Computed values

At the r²SCAN level, Mg_{Ga}-V_{N} in wurtzite GaN (charge state +2) (remark: such values missed their lab check, which had only other elements) shows a Ga 2p core-electron binding energy shift ΔCEBE referenced to defect-free bulk (initial-state model, mean of 2 atoms at a distance of 2.9 Å from the defect centre) of 1.79 eV, a Ga 2p XPS binding energy shift from the pristine host (initial-state approximation, one atom 3.0 Å away from the defect center) of 1.68 eV, a Ga 2p core-electron binding energy shift ΔCEBE referenced to defect-free bulk (initial-state model, mean of 2 atoms at a distance of 3.3 Å from the defect centre) of 0.46 eV, a Ga 2p core-electron binding energy shift ΔCEBE referenced to defect-free bulk (initial-state model, mean of 2 atoms at a distance of 3.7 Å from the defect centre) of 0.41 eV and a Ga 2p core-electron binding energy shift ΔCEBE referenced to defect-free bulk (initial-state model, mean of 2 atoms at a distance of 3.9 Å from the defect centre) of 0.42 eV.

According to r²SCAN, Li on Ga's site in β-Ga2O3 (C2/m) (charge -2, on the Ga site with 6 O at 1.94 to 2.07 Å) (remark: such values missed their lab check, which had only other elements) has a Ga 2p core-electron binding energy shift ΔCEBE referenced to defect-free bulk (initial-state model, mean of 2 atoms at a distance of 3.0 Å from the defect centre) of -0.98 eV, a gallium 2p initial-state chemical shift in binding energy, referenced to the perfect lattice and averaged over the 2 atoms in the lower-valued of 2 distinct sets lying 3.1 Å from the centre of the defect of -0.91 eV, an initial-state ΔE_B(Ga 2p) w.r.t. perfect crystal (one atom at r = 3.1 Å from defect center, higher-valued of 2 site types at this r) of -0.76 eV, a Ga 2p core-electron binding energy shift ΔCEBE referenced to defect-free bulk (initial-state model, mean of 2 atoms at a distance of 3.2 Å from the defect centre) of -0.86 eV and a Ga 2p core-electron binding energy shift ΔCEBE referenced to defect-free bulk (initial-state model, mean of 2 atoms at a distance of 3.3 Å from the defect centre) of -0.86 eV.